monoclinic Ga9Ta2Zr (#12), (100) slab, 13.8 Å slab by PBEsol → calculated band gap 0.0 eV